{"compound": "Ag4Ca2F9", "space_group": "No. 15", "method": "DFT (r2SCAN)", "Ag 4d electron count per atom (filled states)": 9.8, "occupied Ag 4d band centre relative to E_F [eV]": -1.69, "F 2p electron count per atom (filled states)": 5.7, "occupied F 2p band centre relative to E_F [eV]": -3.85}
{"compound": "MnBa2Si2O7", "space_group": "No. 136", "method": "r²SCAN+U", "Ba 5p electron count per atom (filled states)": 5.9, "barium 5p band centre (filled states only, valence band top at zero) [eV]": -11.24, "Mn 3d electron count per atom (filled states)": 5.2, "manganese 3d band centre (filled states only, valence band top at zero) [eV]": -1.86, "Si 3p electron count per atom (filled states)": 0.9, "silicon 3p band centre (filled states only, valence band top at zero) [eV]": -4.67}